Computed values

formula; symmetry; system; theory; 5 nm particle formation energy from slabs optimized with a machine learning potential rather than DFT [eV per atom]
Ba2As; P-3m1; face: (0 0 1); r²SCAN+rVV10, with faces that a learned potential relaxed and DFT didn't; -0.914
Zn7In5N8; P3m1; face: (1 1 0); r²SCAN, with faces that a learned potential relaxed and DFT didn't; 0.099
Ti4GeBi2; I4/mcm; -; r²SCAN, with faces that a learned potential relaxed and DFT didn't; -0.215
rutile chromium dioxide; P42/mnm; face: (0 0 1); r²SCAN, with faces that a learned potential relaxed and DFT didn't; -2.098
Ba2NiPtO6; P21/m; -; r²SCAN+U, with faces that a learned potential relaxed and DFT didn't; -1.729
KTbGeSeS3; P212121; -; PBEsol, with faces that a learned potential relaxed and DFT didn't; -1.163
SnTa2O6; C2/c; -; r²SCAN, with faces that a learned potential relaxed and DFT didn't; -2.643
Cu3ZnScTe4; P-43m; -; r²SCAN+rVV10, with faces that a learned potential relaxed and DFT didn't; -0.335
BaLaPt4; F-43m; face: (1 0 0); r²SCAN, with faces that a learned potential relaxed and DFT didn't; -0.754
Ba3Fe2O5Br2; I213; -; r²SCAN+U+rVV10, with faces that a learned potential relaxed and DFT didn't; -2.330
Hf6BiN2; P-31m; -; r²SCAN, with faces that a learned potential relaxed and DFT didn't; -0.563
ScZr2As; P42/n; -; r²SCAN, with faces that a learned potential relaxed and DFT didn't; -0.562
Ba3Ni2PtO9; P63/mmc; face: (2 1 6); r²SCAN+U, with faces that a learned potential relaxed and DFT didn't; -1.729
HfTa3Sn2C3; P3m1; -; r²SCAN+rVV10, with faces that a learned potential relaxed and DFT didn't; -0.433
cubic yttria; -; -; r²SCAN, with faces that a learned potential relaxed and DFT didn't; -3.712
Mg7NiO8; P4/mmm; face: (0 0 1); r²SCAN+U, with faces that a learned potential relaxed and DFT didn't; -2.728
TlBa6Ru2Nb3O18; P-3m1; face: (0 0 1); r²SCAN+rVV10, with faces that a learned potential relaxed and DFT didn't; -2.633
strontium peroxide (SrO2); I4/mmm; -; r²SCAN, with faces that a learned potential relaxed and DFT didn't; -2.016
Cs3Ga13As10; R-3; -; r²SCAN+rVV10, with faces that a learned potential relaxed and DFT didn't; -0.295
L21 ScCu2In; -; face: (1 0 0); r²SCAN, with faces that a learned potential relaxed and DFT didn't; -0.143
Hf3TeSe; I4mm; -; r²SCAN+rVV10, with faces that a learned potential relaxed and DFT didn't; -0.730
Pb3Zr12O10; Fm-3m; -; r²SCAN, with faces that a learned potential relaxed and DFT didn't; -2.109
Sc3SbTe; P4/nmm; -; r²SCAN, with faces that a learned potential relaxed and DFT didn't; -0.897
strontium pyrotantalate (Sr2Ta2O7); Cmc21; -; r²SCAN, with faces that a learned potential relaxed and DFT didn't; -3.201